{"compound": "antipolar orthorhombic (Pbca) HfO2 with Al on 6.25% of the cation sites and compensating vacancies on 1.56% of the O sites", "system": "clamped to the polar phase's (111) plane at +1% biaxial strain, in its own lowest orientation, one quasi-random Hf30Al2O63 cell", "method": "HSE06 on r2SCAN+rVV10 geometries", "remark": "not checked against measurements", "calculated energy band gap (counting any defect levels) [eV]": 5.47}